DFT results

When Cr substituting for W (site 1 of 2) in TiW4Si10 (space group I4/mmm) (25% Cr) is calculated with HSE06, the density of states within about 0.4 eV of the Fermi level is 0.139 states/eV per atom.

When a neutral Ni vacancy (site 2 of 3) in Ni6Sb (space group P4/mmm) (28-atom cell) is calculated with PBEsol+DMFT, the largest lasting moment of a d shell in the paramagnet is 0.342 μB and the largest instantaneous moment of a d shell is 1.035 μB.

We ran PBEsol on a neutral Pt vacancy (V_Pt) (5-fold site) in Ca2ZrPt3Ge4 (space group P-4m2) (30-atom cell, chemical potentials of the pure elements) and found that its formation energy is 1.84 eV.

When a Rb-on-Ba substitution (Rb_Ba) in Li2BaCaP2 (space group P-3m1) (1/4 substitution) is calculated with r²SCAN, the lattice constant a is 4.423 Å, the mean distance from the doped site to its 14 nearest neighbours is 3.592 Å and the change in volume per atom is 0.841 %.

When the (010) surface of Mg5CdS6 (space group C2/m) (5.5 Å film) is calculated with LDA (remark: doubtful: it includes the strain energy of another functional's geometry), the surface energy is 1.22 J/m2.

We ran r²SCAN on a neutral native Ga interstitial (Ga_i) in Zr4AuGa (space group P4/mcc) (24-atom cell, chemical potentials of the pure elements) and found that its formation energy is 1.33 eV.

We ran HSE12 on BaSiTe3 (space group P-1) and found that its calculated smallest direct gap is 2.224 eV.

We ran HSE12+SOC on Pt3ZnSb2 (space group Cmcm) and found that its density of states within about 0.4 eV of the Fermi level is 0.287 states/eV per atom.

When a Sr-on-Ba substitution (Sr_Ba) in BaMg5Al2 (space group Immm) (x_Sr = 25%) is calculated with HSEsol, the density of states within about 0.4 eV of the Fermi level is 0.346 states/eV per atom.

We ran r²SCAN on Te substituting for Sb in Ca3NSb (space group P63/mmc) (1 in 6) and found that its substitution energy is 0.20 eV.

We ran r2SCAN+SOC on RuPdGa2 (space group P4/mmm) and found that its volume is 13.9 Å³/atom.

We ran PET-OMat-S (machine-learned potential) on BaGe3TeSe3 (space group Cm) and found that its bulk modulus is 22 GPa.